First-principles data

formula & case & theory & remark & peak cross-section of the O K-edge absorption (1st of 4 peaks) [Mb] & peak cross-section of the O K-edge absorption (2nd of 4 peaks) [Mb] & peak cross-section of the O K-edge absorption (3rd of 4 peaks) [Mb] & peak cross-section of the O K-edge absorption (4th of 4 peaks) [Mb] \\
\hline
amorphous InGaZnO$_{4}$ quenched at 270 K/ps & O atom (neighbours Ga at 1.81 Å (which has 4 O), Ga at 1.88 Å (5 O), Zn at 1.97 Å (5 O)), pristine, quenched model 4, 1 eV broadening, energies calibrated against the measured ZnO peak & r2SCAN with a full core hole & not checked against measurements; a learned potential made the glass & 1.35 & 1.27 & 0.53 & 0.49 \\